When vacancy-ordered double perovskite Cs2TeBr6 in Fm-3m is calculated with r2SCAN+rVV10, the bulk modulus divided by modulus of rigidity is 1.79, the v$_{l}$ is 2.44 km s⁻¹, the transverse elastic wave velocity v$_{t}$ is 1.38 km s⁻¹, the mean sound speed is 1.54 km s⁻¹, the Debye temperature is 139 K and the κ$_{min}$ is 0.27 W/m·K.

We ran DFT-HSE06 on AgSbTeSe in Cm, no. 8 and found that its calculated bandgap energy is 0.12 eV.